First-principles data

Ti3VC2N2 [I4/mmm] by r2SCAN meta-GGA -> B0 293 GPa
RhPSe [P213] by r²SCAN+rVV10 -> bulk modulus (K) 165 GPa, rigidity modulus 106 GPa, Young's modulus 262 GPa
orthorhombic Cr2PN3 [Cmc2_1, no. 36] by r2SCAN meta-GGA -> magnetic moment 0.00 μB per atom
monoclinic ordered HfSe0.5S2.5 [Pm, no. 6] by HSE06+D3 -> calculated smallest direct gap 1.55 eV, crystallographic density Dx 6.13 g cm⁻³, energy relative to competing phases 33 meV atom⁻¹